Within PET-OMAD-S (machine-learned potential), Ga2CS (space group P3m1) (+3% biaxial strain in the (0001) plane) is found to have an energy relative to the unstrained cell of 21.23 meV/atom and a mean in-plane stress, positive in tension of 6.708 GPa.